Simulation summary

DD-PBE0 on HSE06 geometries predicts that Fe_Ga-Sc_Ga in gallium(III) nitride (GaN) (charge 0, spin 5/2, about C1 symmetry, nucleus: Ga with 4 N at 1.93 to 1.96 Å, 3.21 Å from the atom with the most spin) has a ⁶⁹Ga quadrupolar coupling constant CQ of -4.28 MHz and a spin density integrated over the atom's Voronoi cell of 0.012 electrons.
HSE06 gives Ir_Ga in β-gallium(III) oxide [C2/m] (charge +2, spin 1, on the Ga site with 6 O at a mean 2.00 Å, about Cs symmetry, nucleus: Ga with 4 O at 1.81 to 1.94 Å, 3.39 Å from the atom with the most spin) a ⁶⁹Ga quadrupolar coupling constant CQ of 31.2 MHz, a η_EFG of 0.00, a spin density integrated over the atom's Voronoi cell of 0.005 electrons, an integrated s spin density inside the atomic PAW sphere of 0.001 electrons, a spin-up minus spin-down p occupation in the atom's PAW sphere of 0.004 electrons and a d-orbital spin population in the atom's PAW sphere of 0.002 electrons.